| Formula | Theory | Calculated bandgap energy [eV] |
|---|---|---|
| pyrite-type CdSe₂ | PBE0@PBE | 2.21 |